Calculated properties

r²SCAN+rVV10 predicts that K2PdTeSe in Imm2 has an electron DOS effective mass of 2.2 m_0, an effective conduction band density of states (300 K) of 8.2e+19 per cm³, an energy of the next conduction band above the lowest one of 2.69 eV, an effective mass (holes) of 0.85 m_0, a valence band DOS mass of 3.8 m_0 and a valence-band effective DOS at 300 K of 1.8e+20 per cm³. r²SCAN+rVV10 gives orthorhombic ClI2Zr in No. 38 an electron DOS effective mass of 2.7 m_0, an effective conduction band density of states (300 K) of 1.1e+20 per cm³, an energy of the next conduction band above the lowest one of 0.21 eV, an effective mass (holes) of 0.32 m_0, a valence band DOS mass of 2.3 m_0 and a valence-band effective DOS at 300 K of 8.8e+19 per cm³. r2SCAN predicts that trigonal Cu2LaO4Y in No. 164 has an electron DOS effective mass of 2.4 m_0, an effective conduction band density of states (300 K) of 9.2e+19 per cm³, an energy of the next conduction band above the lowest one of 0.42 eV, an effective mass (holes) of 4.1 m_0, a valence band DOS mass of 12 m_0 and a valence-band effective DOS at 300 K of 1e+21 per cm³. r²SCAN+U gives monoclinic H2MnO8Se2 in No. 14 an electron DOS effective mass of 0.58 m_0, an effective conduction band density of states (300 K) of 1.1e+19 per cm³, an E(next same-spin CB) − E(lowest CB) of 0.63 eV, an effective mass (holes) of 25 m_0, a valence band DOS mass of 11 m_0 and a valence-band effective DOS at 300 K of 8.8e+20 per cm³. r2SCAN predicts that Sm3Re2O9 in P-1 has an electron DOS effective mass of 3.3 m_0, an effective conduction band density of states (300 K) of 1.5e+20 per cm³, an energy of the next conduction band above the lowest one of 0.34 eV, an effective mass (holes) of 4.5 m_0, a valence band DOS mass of 4.8 m_0 and a valence-band effective DOS at 300 K of 2.6e+20 per cm³. r²SCAN+rVV10 predicts that monoclinic CsS2V in No. 15 has an electron DOS effective mass of 7.7 m_0, an effective conduction band density of states (300 K) of 5.3e+20 per cm³, an energy of the next conduction band above the lowest one of 0.79 eV, an effective mass (holes) of 4.8 m_0, a valence band DOS mass of 10 m_0 and a valence-band effective DOS at 300 K of 8e+20 per cm³. r2SCAN predicts that orthorhombic CaO2Zn in No. 33 has an electron DOS effective mass of 0.38 m_0, an effective conduction band density of states (300 K) of 5.9e+18 per cm³, an energy of the next conduction band above the lowest one of 2.67 eV, an effective mass (holes) of 5.7 m_0, a valence band DOS mass of 5.8 m_0 and a valence-band effective DOS at 300 K of 3.5e+20 per cm³. r2SCAN predicts that monoclinic Ge7N10Sr in No. 7 has an electron DOS effective mass of 0.28 m_0, an effective conduction band density of states (300 K) of 3.8e+18 per cm³, an energy of the next conduction band above the lowest one of 1.31 eV, an effective mass (holes) of 6.3 m_0, a valence band DOS mass of 6.8 m_0 and a valence-band effective DOS at 300 K of 4.4e+20 per cm³. r²SCAN+rVV10 predicts that tetragonal ordered Rb0.2K0.8I in No. 139 has an electron DOS effective mass of 0.34 m_0, an effective conduction band density of states (300 K) of 4.9e+18 per cm³, an energy of the next conduction band above the lowest one of 0.49 eV, an effective mass (holes) of 2.8 m_0, a valence band DOS mass of 4.3 m_0 and a valence-band effective DOS at 300 K of 2.3e+20 per cm³. r²SCAN+rVV10 predicts that orthorhombic Cl3SrTl in No. 63 has an electron DOS effective mass of 0.56 m_0, an effective conduction band density of states (300 K) of 1e+19 per cm³, an energy of the next conduction band above the lowest one of 0.88 eV, an effective mass (holes) of 1.7 m_0, a valence band DOS mass of 1.5 m_0 and a valence-band effective DOS at 300 K of 4.8e+19 per cm³. r2SCAN predicts that Ag2BiScS4 in P2/m has an electron DOS effective mass of 0.43 m_0, an effective conduction band density of states (300 K) of 7.2e+18 per cm³, an energy of the next conduction band above the lowest one of 0.17 eV, an effective mass (holes) of 0.27 m_0, a valence band DOS mass of 0.38 m_0 and a valence-band effective DOS at 300 K of 5.8e+18 per cm³. r2SCAN predicts that monoclinic LiO12P4Yb in No. 15 has an electron DOS effective mass of 28 m_0, an effective conduction band density of states (300 K) of 3.7e+21 per cm³, an E(next same-spin CB) − E(lowest CB) of 0.00 eV, a valence band DOS mass of 14 m_0, a valence-band effective DOS at 300 K of 1.3e+21 per cm³ and an energy separation to the next valence band of the same spin of 0.00 eV.